First-principles data

Compound; Space group; System; Functional; Remark; Result
IGZO; P2/m; zinc vacancy, no cation disorder, net spin moment per supercell 1 μB in charge state -1 and 0 μB in charge state -2; HISS + one-dimensional multiphonon theory with HSE06 coupling; "one charge is never the lowest (negative U); from an extrapolated curve; near or past the s-wave limit, so it only shows fast capture; such values missed their lab check badly, and real capture can be far faster"; direct multiphonon-emission cross section for valence-band hole capture at room temperature, q = -2 3.1e-13 cm²
hexagonal gallium nitride; -; defect pair of the nitrogen vacancy and a silicon atom occupying a gallium lattice site, total spin moment of 1 μB in the +3 charge state and 0 μB in the +2 charge state, with a metastable structure in the +2 charge state; HSE06 + one-dimensional multiphonon theory; "one charge is never the lowest (negative U); the pair isn't bound at some charges; from an extrapolated curve; other routes probably dominate; such values missed their lab check badly, and real capture can be far faster"; "σn (direct multiphonon, 300 K, q = +3) 2.4e-21 cm²; σn (direct multiphonon, 150 K, q = +3) 4.7e-23 cm²; σn (direct multiphonon, 450 K, q = +3) 7e-20 cm²; electron capture coefficient Cn at room temperature by direct multiphonon capture, initial charge state +3 6.3e-14 cm³/s; activation energy of the electron capture cross-section near 300 K, charge state +3 0.20 eV"
quartz (silica); P3221; defect pair of interstitial hydrogen and a hafnium atom occupying a silicon lattice site, total spin moment of 1 μB in the 0 charge state and 0 μB in the -1 charge state, with a metastable structure in the -1 charge state; HSE06 + one-dimensional multiphonon theory; "one charge is never the lowest (negative U); one vibration describes it poorly; from an extrapolated curve; other routes probably dominate; depends on where the coupling is taken; such values missed their lab check badly, and real capture can be far faster"; "direct multiphonon-emission cross section for valence-band hole capture at room temperature, q = -1 2.1e-22 cm²; direct multiphonon-emission cross section for valence-band hole capture at 150 K, q = -1 6.9e-23 cm²; direct multiphonon-emission cross section for valence-band hole capture at 450 K, q = -1 8.7e-22 cm²; Cp (300 K, direct multiphonon capture, defect charge q = -1 before capture) 1.2e-15 cm³/s; Ea of the hole-capture cross-section σp(T) around 300 K (initial charge state q = -1) 0.07 eV"
zinc-blende indium phosphide; F-43m; silicon atom occupying a phosphorus lattice site, total magnetic moment 1 μB for q = 0 and 0 μB for q = -1; r²SCAN + one-dimensional multiphonon theory with HSE06 coupling; "depends on the cell's size; from an extrapolated curve; near or past the s-wave limit, so it only shows fast capture; such values missed their lab check badly, and real capture can be far faster"; direct multiphonon-emission cross section for valence-band hole capture at room temperature, q = -1 3.1e-13 cm²
monoclinic hafnium oxide; -; nitrogen atom occupying an oxygen lattice site, O site in a shell of 3 Hf, mean radius 2.08 Å, charge states 0 and -1 with net moments of 1 μB and 0 μB respectively, the -1 state being metastable; HISS + one-dimensional multiphonon theory with HSE06 coupling; "one charge is never the lowest (negative U); the host also self-traps holes; other routes probably dominate; near or past the s-wave limit, so it only shows fast capture; such values missed their lab check badly, and real capture can be far faster"; direct multiphonon-emission cross section for valence-band hole capture at room temperature, q = -1 2.9e-18 cm²
diamond cubic silicon; Fd-3m; interstitial cadmium, total spin moment of 1 μB in the +1 charge state and 0 μB in the 0 charge state, with a metastable structure in the +1 charge state; DD-r²SCAN + one-dimensional multiphonon theory with HSE06 coupling; "one charge is never the lowest (negative U); one vibration describes it poorly; such values missed their lab check badly, and real capture can be far faster"; direct multiphonon-emission cross section for valence-band hole capture at room temperature, q = 0 2.3e-17 cm²
4H-silicon carbide; -; cobalt atom occupying a silicon lattice site, Si_h site, net magnetic moment 4 μB when the charge is -1 and 3 μB when it is -2; HSE06 + one-dimensional multiphonon theory; "the spin is unsure; from an extrapolated curve; other routes probably dominate; such values missed their lab check badly, and real capture can be far faster"; "direct multiphonon-emission cross section for valence-band hole capture at room temperature, q = -2 1.1e-24 cm²; direct multiphonon-emission cross section for valence-band hole capture at 150 K, q = -2 1.4e-24 cm²; direct multiphonon-emission cross section for valence-band hole capture at 450 K, q = -2 1.8e-24 cm²; Cp (300 K, direct multiphonon capture, defect charge q = -2 before capture) 9.9e-18 cm³/s; Ea of the hole-capture cross-section σp(T) around 300 K (initial charge state q = -2) 0.01 eV"
zinc-blende SiGe; -; interstitial boron, chemically ordered alloy, total spin moment of 1 μ_B in the 0 charge state and 0 μ_B in the -1 charge state, with the -1 state in a metastable geometry; r²SCAN + one-dimensional multiphonon theory with HSE06 coupling; "one charge is never the lowest (negative U); a lower electronic state was found; such values missed their lab check badly, and real capture can be far faster"; σn (direct multiphonon, 300 K, q = 0) 3.6e-15 cm²
ZB gallium arsenide; -; defect pair of the arsenic vacancy and a silicon atom occupying a gallium lattice site, total spin moment of 0 μB in the +2 charge state and 1 μB in the +1 charge state, with a metastable structure in the +2 charge state; HISS + one-dimensional multiphonon theory with HSE06 coupling; "one charge is never the lowest (negative U); the pair isn't bound at some charges; one vibration describes it poorly; such values missed their lab check badly, and real capture can be far faster"; direct multiphonon-emission cross section for valence-band hole capture at room temperature, q = +1 2.1e-15 cm²
β-silicon nitride; P63/m; oxygen atom occupying a nitrogen lattice site, on N bonded to 3 Si at 1.73 Å on average, magnetization 0 μB per cell at charge +1 and 1 μB per cell at charge 0; r²SCAN + one-dimensional multiphonon theory with HSE06 coupling; "one charge is never the lowest (negative U); one vibration describes it poorly; such values missed their lab check badly, and real capture can be far faster"; direct multiphonon-emission cross section for valence-band hole capture at room temperature, q = 0 8.5e-19 cm²
carbon; Fd-3m; substitutional osmium, total magnetic moment 0 μB for q = 0 and 1 μB for q = -1; DD-r²SCAN + one-dimensional multiphonon theory with HSE06 coupling; "from an extrapolated curve; such values missed their lab check badly, and real capture can be far faster"; σn (direct multiphonon, 300 K, q = 0) 1.1e-14 cm²
HZO; Pc; platinum atom occupying a hafnium lattice site, total spin moment of 0 μB in the -2 charge state and 1 μB in the -3 charge state, with a metastable structure in the -3 charge state; DD-r²SCAN + one-dimensional multiphonon theory with HSE06 coupling; "one charge is never the lowest (negative U); such values missed their lab check badly, and real capture can be far faster"; σn (direct multiphonon, 300 K, q = -2) 2.2e-18 cm²
α-Al2O3; R-3c; P on O's site, net spin 1 μB at charge 0 and 0 μB at charge -1; r²SCAN + one-dimensional multiphonon theory with HSE06 coupling; "other routes probably dominate; such values missed their lab check badly, and real capture can be far faster"; direct multiphonon-emission cross section for valence-band hole capture at room temperature, q = -1 5.4e-24 cm²
monoclinic ZrO2; P21/c; Co on Zr's site, net spin 5 μB at charge 0 and 4 μB at charge -1; HSE06 + one-dimensional multiphonon theory; "the host also self-traps holes; from an extrapolated curve; near or past the s-wave limit, so it only shows fast capture; such values missed their lab check badly, and real capture can be far faster"; "direct multiphonon-emission cross section for valence-band hole capture at room temperature, q = -1 5.6e-13 cm²; direct multiphonon-emission cross section for valence-band hole capture at 150 K, q = -1 1.2e-12 cm²; direct multiphonon-emission cross section for valence-band hole capture at 450 K, q = -1 3.4e-13 cm²; Cp (300 K, direct multiphonon capture, defect charge q = -1 before capture) 3.6e-06 cm³/s; Ea of the hole-capture cross-section σp(T) around 300 K (initial charge state q = -1) -0.03 eV"
CuAu-I ordered InGaAs2; P-4m2; indium vacancy, total magnetic moment 2 μB for q = -1 and 1 μB for q = -2; HSE06 + one-dimensional multiphonon theory; "other routes probably dominate; such values missed their lab check badly, and real capture can be far faster"; "σn (direct multiphonon, 300 K, q = -1) 2.4e-22 cm²; σn (direct multiphonon, 150 K, q = -1) 3e-22 cm²; σn (direct multiphonon, 450 K, q = -1) 2e-22 cm²; electron capture coefficient Cn at room temperature by direct multiphonon capture, initial charge state -1 1.4e-14 cm³/s; activation energy of the electron capture cross-section near 300 K, charge state -1 -0.01 eV"
diamond-cubic germanium; Fd-3m; substitutional iridium, total magnetic moment 0 μB for q = +1 and 1 μB for q = 0; HSE06 + one-dimensional multiphonon theory; "the carrier changes its orbital on the way; other routes probably dominate; such values missed their lab check badly, and real capture can be far faster"; "direct multiphonon-emission cross section for valence-band hole capture at room temperature, q = 0 5.3e-16 cm²; direct multiphonon-emission cross section for valence-band hole capture at 150 K, q = 0 3.2e-17 cm²; direct multiphonon-emission cross section for valence-band hole capture at 450 K, q = 0 1.6e-15 cm²; Cp (300 K, direct multiphonon capture, defect charge q = 0 before capture) 1e-08 cm³/s; Ea of the hole-capture cross-section σp(T) around 300 K (initial charge state q = 0) 0.09 eV"
bixbyite In2O3; Ia-3; Fe on In's site, on the In site with 6 O neighbours at a mean 2.18 Å, net spin 3 μB at charge +2 and 4 μB at charge +1, in a metastable form at charge +1; HISS + one-dimensional multiphonon theory with HSE06 coupling; "a lower electronic state was found; from an extrapolated curve; other routes probably dominate; depends on where the coupling is taken; such values missed their lab check badly, and real capture can be far faster"; σn (direct multiphonon, 300 K, q = +2) 2.5e-23 cm²
monoclinic gallium oxide; -; lithium atom occupying a gallium lattice site, Ga site in a shell of 6 O, mean radius 2.00 Å, charge states -1 and -2 with net moments of 1 μB and 0 μB respectively, the -1 state being metastable; HISS + one-dimensional multiphonon theory with HSE06 coupling; "the host also self-traps holes; from an extrapolated curve; other routes probably dominate; near or past the s-wave limit, so it only shows fast capture; such values missed their lab check badly, and real capture can be far faster"; direct multiphonon-emission cross section for valence-band hole capture at room temperature, q = -2 1.6e-14 cm²
hafnon (hafnium silicate); -; hafnium vacancy, total magnetic moment 1 μB for q = -3 and 0 μB for q = -4; r²SCAN + one-dimensional multiphonon theory with HSE06 coupling; "one charge is never the lowest (negative U); less sure for a partly filled level; a real capture probably passes through an excited state; from an extrapolated curve; other routes probably dominate; near or past the s-wave limit, so it only shows fast capture; such values missed their lab check badly, and real capture can be far faster"; direct multiphonon-emission cross section for valence-band hole capture at room temperature, q = -4 2e-15 cm²